DFT results

formula & space group & method & theoretical conduction band minimum relative to the small hole polaron level, with any spin-orbit correction to E_g [eV] \\
\hline
K2SbAsF10 & P1 & derived from HSE06, and from the study of self-trapping (r²SCAN+rVV10, with the carrier's self-interaction removed), with any spin-orbit correction & 1.68 \\